At the DD-r2SCAN level, a carbon substitutional on oxygen (C_O) in ZnO (total spin moment of 3 μB in the +1 charge state and 2 μB in the 0 charge state) (remark: one charge is never the lowest (negative U)) shows a generalized coordinate change ΔQ, charge states +1/0 of 3.40 amu^½ Å and a maximum ionic displacement between the +1 and 0 charge states of 0.19 Å.

According to hybrid DFT (HSE06), a gallium-site vacancy neighboring a zinc-on-gallium antisite (V_Ga–Zn_Ga) in monoclinic InGaZnO4 (P2/m, No. 10) (no cation disorder, net spin moment per supercell 2 μB in charge state 0 and 1 μB in charge state -1) has a generalized coordinate change ΔQ, charge states 0/-1 of 4.23 amu^½ Å and a maximum ionic displacement between the 0 and -1 charge states of 0.65 Å.

According to DD-r2SCAN, fluorine in an interstitial position neighboring a calcium substitutional on hafnium (F_i–Ca_Hf) in m-HfO2 (total spin moment of 0 μB in the -1 charge state and 1 μB in the -2 charge state) (remark: the same atoms are lower as another defect; it has rearranged away from the named sites; one charge is never the lowest (negative U)) has a generalized coordinate change ΔQ, charge states -1/-2 of 4.21 amu^½ Å and a maximum ionic displacement between the -1 and -2 charge states of 0.54 Å.

At the HISS level, hydrogen in an interstitial position neighboring a fluorine substitutional on oxygen (H_i–F_O) in low quartz (SiO2) (total spin moment of 0 μB in the +2 charge state and 1 μB in the +1 charge state, with a metastable structure in the +1 charge state) (remark: one charge is never the lowest (negative U); the pair isn't bound at some charges) shows a generalized coordinate change ΔQ, charge states +2/+1 of 9.70 amu^½ Å and a maximum ionic displacement between the +2 and +1 charge states of 0.75 Å.

According to hybrid DFT (HSE06), interstitial O near the interface of amorphous ZrO2 on amorphous Al2O3 (5.1 Å into the amorphous Al2O3 from interface 2, bonded to 2 O at charge +2, bonded to 3 Al at charge -2) (remark: one site in one model; a metastable level; the defect moves or rebonds away from this site; this method missed its lab check; includes rebonding) has an offset ΔQ of the potential energy minima in the configuration coordinate diagram, 0/-1 of 6.1 amu^½ Å.

At the DD-r2SCAN level, an aluminum-site vacancy neighboring a calcium substitutional on aluminum (V_Al–Ca_Al) in AlN (total spin moment of 2 μB in the -2 charge state and 1 μB in the -3 charge state, with a metastable structure in the -2 charge state) (remark: the pair isn't bound at some charges) shows a generalized coordinate change ΔQ, charge states -2/-3 of 1.30 amu^½ Å and a maximum ionic displacement between the -2 and -3 charge states of 0.12 Å.

At the hybrid DFT (HSE06) level, nitrogen in an interstitial position neighboring tin on a lattice site (N_i–Sn_Si) in Si (total spin moment of 1 μB in the 0 charge state and 0 μB in the -1 charge state, with a metastable structure in the 0 charge state) shows a generalized coordinate change ΔQ, charge states 0/-1 of 2.50 amu^½ Å and a maximum ionic displacement between the 0 and -1 charge states of 0.32 Å.

According to DFT (r2SCAN), an oxygen-site vacancy neighboring a gallium substitutional on aluminum (V_O–Ga_Al) in α-Al2O3 (total spin moment of 0 μB in the 0 charge state and 1 μB in the -1 charge state) has a generalized coordinate change ΔQ, charge states 0/-1 of 2.75 amu^½ Å and a maximum ionic displacement between the 0 and -1 charge states of 0.25 Å.